Calculated properties

Calculations on the reaction Ru(dmbd)(CO)3 → Ru(dmbd)(CO)2* + CO* (Ru(dmbd)(CO)3 = tricarbonyl(2,3-dimethylbutadiene)ruthenium) at a full inhibitor layer of pyridine (bound by pyridine → C5H4N* + ½ H2; 4.5 per nm²), less one molecule per cell, on clean (100) surface of TiN (1.78 nm² cell, gas at 10 Pa) with transition-state theory on optB88-vdW//r²SCAN+rVV10 (remark: not checked against measurements; with estimated vibrations) yield a log10 of the back-reaction rate constant in s⁻¹ at 250 °C of 5.4.

With transition-state theory on optB88-vdW//r²SCAN+rVV10, we obtain for the reaction MoCl5 → MoCl4* + Cl* at a full inhibitor layer of 3-hexyne (bound by hexyne → C6H9* + ½ H2; 3.4 per nm²) on clean tungsten (110) surface (1.48 nm² cell, gas at 10 Pa) (remark: not checked against measurements; each molecule is taken to wait as the bound ion; from a constrained structure, not a true saddle; the inhibitors move aside, over an unknown barrier; the top may be a constrained point on the way into the layer; with estimated vibrations) a log10 of the back-reaction rate constant in s⁻¹ at 400 °C of 11.5.

Calculations on the reaction O-H* + Hf(OtBu)4 → O-Hf(OtBu)3* + tBuOH (Hf(OtBu)4 = tetrakis(tert-butoxo)hafnium) at a full inhibitor layer of acetic acid (bound by AcOH + OH* → C2H3O2* + H2O; 6.7 per nm²), less one molecule per cell, on amorphous HfO2 with 6.7 OH per nm² (1.19 nm² cell, gas at 10 Pa) with transition-state theory on optB88-vdW//r²SCAN+rVV10 (remark: not checked against measurements; a higher saddle may lie on the way; a surface atom is drawn up, over an unknown barrier; an unconfirmed saddle; one patch of a glass that a learned potential made; with estimated vibrations) yield a log10 of the back-reaction rate constant in s⁻¹ at 250 °C of 9.5 and a log10 of the reaction probability at 250 °C of -8.1.

With transition-state theory on rev-vdW-DF2//r²SCAN+rVV10, we obtain for the reaction MoOF4 → MoF4* + O* at a full inhibitor layer of butanethiol (bound by BuSH → C4H9S* + ½ H2; 5.9 per nm²), less one molecule per cell, on bare Mo(110) (1.54 nm² cell, gas at 10 Pa) (remark: not checked against measurements; from a constrained structure, not a true saddle; the inhibitors move aside, over an unknown barrier; the rate leaves out the wait in a deeper state, so may be far too fast; the top may be a constrained point on the way into the layer; with estimated vibrations) a log10 of the back-reaction rate constant in s⁻¹ at 400 °C of -1.6 and a log10 of the reaction probability at 400 °C of 0.0.